The reaction SiMe3(NMe2) → C5H14NSi* + H* (by C-H scission, on the surface's metal atoms; SiMe3(NMe2) = (dimethylamino)trimethylsilane) on bare tetragonal W2N(001), of the β-Mo2N type (supercell area 1.46 nm², p_gas = 10 Pa) was studied in transition-state theory on optB88-vdW//r2SCAN+rVV10 (remark: r2SCAN+rVV10 missed its lab check on sticking probabilities; a structure isn't fully relaxed; its electronic state is in doubt; the slab has a lower form), where its log10 of the site-normalised net rate (s⁻¹) at 150 °C, parallel reactions not considered equals 4.4, its log10 of the site-normalised net rate (s⁻¹) at 250 °C, parallel reactions not considered equals 4.3, its log10 of the site-normalised net rate (s⁻¹) at 350 °C, parallel reactions not considered equals 4.0 and its log10 of the site-normalised net rate (s⁻¹) at 450 °C, parallel reactions not considered equals 3.2.
Within transition-state theory on rev-vdW-DF2//r2SCAN+rVV10, the reaction PhCOOH → C7H5O2* + H* (by O-H scission; PhCOOH = benzoic acid) on amorphous Al2O3 with 7.2 OH per nm² (1.11 nm² cell, gas at 10 Pa) (remark: this method missed its lab check on sticking probabilities; includes a surface proton's move; one patch of a glass that a learned potential made; other bonds change too; the product can fall back, so it assumes a further step that takes 1 s; the slab has a lower form) is found to have a log10 of the site-normalised net rate (s⁻¹) at 150 °C, parallel reactions not considered of 0.5, a log10 of the site-normalised net rate (s⁻¹) at 250 °C, parallel reactions not considered of -0.5, a log10 of the site-normalised net rate (s⁻¹) at 350 °C, parallel reactions not considered of -2.7 and a log10 of the site-normalised net rate (s⁻¹) at 450 °C, parallel reactions not considered of -4.3.
Within transition-state theory on optB88-vdW//r2SCAN+rVV10, the reaction Ru(tmm)(CO)3 → Ru(tmm)(CO)2* + CO (Ru(tmm)(CO)3 = tricarbonyl(trimethylenemethane)ruthenium) at a full inhibitor layer of 3-hexyne (bound by hexyne + H* → C6H11*; 3.0 per nm²) on m-ZrO2(-111) hydroxylated with 4.5 bridging OH nm⁻² (supercell area 1.33 nm², p_gas = 10 Pa) (remark: not checked against measurements; from a constrained structure, not a true saddle; the final products' energy is unknown; with estimated vibrations) is found to have a log10 of the site-normalised net rate (s⁻¹) at 150 °C, parallel reactions not considered of -45.2, a log10 of the site-normalised net rate (s⁻¹) at 250 °C, parallel reactions not considered of -36.7 and a log10 of the site-normalised net rate (s⁻¹) at 350 °C, parallel reactions not considered of -30.9.
Within transition-state theory on optB88-vdW//r2SCAN+rVV10, the reaction O-H* + PH3 → O-PH2* + H2 on dehydrated amorphous SiO2 with 1.4 free OH groups per nm² and strained, exposed Si atoms (supercell area 1.45 nm², p_gas = 10 Pa) (remark: r2SCAN+rVV10 missed its lab check on sticking probabilities; one patch of a glass that a learned potential made; other bonds change too; the slab has a lower form; with estimated vibrations) is found to have a log10 of the site-normalised net rate (s⁻¹) at 150 °C, parallel reactions not considered of -28.9, a log10 of the site-normalised net rate (s⁻¹) at 250 °C, parallel reactions not considered of -23.4, a log10 of the site-normalised net rate (s⁻¹) at 350 °C, parallel reactions not considered of -19.6 and a log10 of the site-normalised net rate (s⁻¹) at 450 °C, parallel reactions not considered of -16.8.